Calculated properties

ZnCo2In [P4/mmm] by DFT (r2SCAN) => formation energy 0.22 eV/atom
rhombohedral RbMgAs3O6 [#146] by r2SCAN+D3(BJ)-ATM => formation energy -1.65 eV/atom
monoclinic Na2LiN9 [#12] by PBEsol+D3(BJ)-ATM => formation energy -0.21 eV/atom
LaMg2Si2 [I4/mmm] by SevenNet-l3i5 (machine-learned potential) => formation energy -0.47 eV/atom
cubic Ca6Mg2C [#225] by r2SCAN+D4 (remark: doubtful: it includes the strain energy of another functional's geometry) => formation energy -0.01 eV/atom
CrAu5 [P4/mmm] by MACE-MPA-0 (machine-learned potential) (remark: not the ground state) => formation energy 0.08 eV/atom
HfNb2MoC4 [P2/m] by DFT (r2SCAN) => formation energy -0.62 eV/atom
triclinic ordered InPSTe2.5Se0.5 [#1] by DFT (PBEsol) => formation energy -0.10 eV/atom